Simulation summary

formula  case  method  remark  result
InGaZnO4 with an amorphous structure  O atom (bonded to 2 Ga and 1 Zn at 1.84 to 2.03 Å), sample 8, generated by quenching, no defect introduced  r2SCAN with semicore states  such values missed their lab check; a learned potential made the glass  nuclear quadrupole coupling constant C_Q of ¹⁷O -3.46 MHz
rutile TiO2 with 1 Mg for Ti and 1 O vacancy in 8 formula units  lowest arrangement found, (110) film at +2% biaxial strain, space group P1, the ideal rutile cell's axes a ≤ b  r2SCAN+rVV10  not checked against measurements; for one orientation of the dopants; undoped rutile TiO2 comes out much too soft; includes local shifts around the defects  mean polar displacement Δ_Ti along a 0.032 Å; mean polar displacement Δ_Ti along b 0.045 Å; average polar shift of Ti in the c direction 0.068 Å
unsupported 8-cation-layer HfO2 (010) slab cleaved from the centrosymmetric orthorhombic Pbcn phase  orientation given in the axes of a 4.9 × 5.7 × 5.2 Å cell, both faces clean  r2SCAN+rVV10  not checked against measurements  surface stress f along the 4.90 Å cell axis (f > 0 for tension) 1.08 N/m; surface stress f⊥ (perpendicular to the 4.90 Å cell edge, positive for tension) 3.43 N/m; absolute shear surface stress along the 4.90 Å lattice vector 4.55 N/m
gaseous NbO(OMe)2⁻  singlet, anion of: dimethoxooxoniobium  r2SCAN-D4//ωB97X-D3(BJ)  -  singlet-to-triplet electronic energy change 0.30 eV